Calculated properties

the gas-phase dissociative electron attachment e⁻ + SiMe2(OEt) → SiMe2⁻ + OEt was studied in PBE0-D3(BJ)//ωB97X-D3(BJ) (remark: not checked against measurements; a structure keeps a stray imaginary mode), where its thermochemical threshold energy at 0 K equals 3.17 eV. Within ωB97M-V//ωB97X-D3(BJ), the gas-phase dissociative ionization e⁻ + 2-C5F8 → C2F5 + CF3CC⁺ (rearranged) + 2 e⁻ (parent molecule: octafluoro-2-pentyne) is found to have a thermochemical threshold energy at 0 K of 15.14 eV. the appearance of Br⁺ from gaseous MoCl3Br2 under electron impact (co-products: MoCl3Br + 2 e⁻) was studied in CCSD(T)//ωB97X-D3(BJ) (remark: not checked against measurements; some of this molecule's thresholds have a large triples correction), where its thermochemical threshold energy at 0 K equals 12.94 eV. Within CCSD(T)//ωB97X-D3(BJ), the reaction Rh(CO)2(NO)(g) + e⁻ → Rh(CO)2⁻(g) + NO(g) (remark: not checked against measurements; some of this molecule's thresholds have a large triples correction) is found to have a thermochemical threshold energy at 0 K of -0.13 eV. RhOF⁻ formation by electron attachment to gas-phase RhOF2 with loss of a neutral fluorine atom was studied in PBE0-D3(BJ)//ωB97X-D3(BJ) (remark: not checked against measurements), where its thermochemical threshold energy at 0 K equals 0.63 eV. Within B2GP-PLYP-D3(BJ)//ωB97X-D3(BJ), the appearance of I⁺ from gaseous MoClI under electron impact (co-products: MoCl + 2 e⁻) (remark: not checked against measurements; includes a large, rough spin-orbit shift) is found to have a thermochemical threshold energy at 0 K of 13.02 eV. Within ωB97M-V//ωB97X-D3(BJ), the gas-phase ion-pair formation e⁻ + FeF2(CO)3 → FeF(CO)3⁺ + F⁻ + e⁻ (remark: not checked against measurements) is found to have a thermochemical threshold energy at 0 K of 8.26 eV. the gas-phase dissociative electron attachment e⁻ + Si(vinyl)F → Si(vinyl) + F⁻ was studied in r2SCAN-D4//ωB97X-D3(BJ) (remark: not checked against measurements), where its thermochemical threshold energy at 0 K equals 2.82 eV.